Simulation summary

[r2SCAN] monoclinic LiO6PuSr2 (space group P2_1/c): distance to the next valence band of its spin = 0.01 eV
[r2SCAN+rVV10] K2YPuTe4 (space group P2/m): distance to the next valence band of its spin = 0.09 eV